According to HSE06 on r2SCAN geometries, an In atom (neighbours O at 2.08, 2.10, 2.10, 2.14 and 2.33 Å; nearest metal Zn at 3.13 Å; 2.52 Å from the defect) at an O vacancy (charge +1; the missing O was bonded to 4 In; nearest metals In at 1.7 Å, In at 2.4 Å, In at 2.5 Å, In at 2.8 Å and Zn at 3.6 Å) in a-InZnO (In:Zn = 2:1) (remark: not checked against measurements; a learned potential made the glass; it may ionize in a larger cell; this method's Ga and In couplings were 30 to 70% too small in two measured radicals; the isotropic part lacks core polarization; this form is never the stable one in HSE06) has an isotropic ¹¹⁵In hyperfine coupling of 51.9 MHz, a principal ¹¹⁵In hyperfine value (smallest in size) of 49.2 MHz, a principal ¹¹⁵In hyperfine value (middle in size) of 49.4 MHz and a principal ¹¹⁵In hyperfine value (largest in size) of 57.1 MHz.

According to DFT-r2SCAN, an In atom (neighbours O at 2.13, 2.14, 2.15 and 2.33 Å; nearest metal Ga at 3.05 Å; 3.02 Å from the defect) with the most spin in its sphere at an O vacancy holding two H (charge +1; as one H on metal and a hydroxyl; the missing O was bonded to 1 In, 1 Ga and 1 Zn; nearest metals Ga at 1.7 Å, Zn at 2.0 Å, Zn at 2.9 Å, In at 3.0 Å and In at 3.6 Å) in amorphous InGaZnO4 of low density (5.24 g/cm³) (remark: not checked against measurements; a learned potential made the glass; this method's Ga and In couplings were 30 to 70% too small in two measured radicals; the isotropic part lacks core polarization) has an isotropic ¹¹⁵In hyperfine coupling of 4947 MHz, a principal ¹¹⁵In hyperfine value (smallest in size) of 4885 MHz, a principal ¹¹⁵In hyperfine value (middle in size) of 4889 MHz and a principal ¹¹⁵In hyperfine value (largest in size) of 5067 MHz.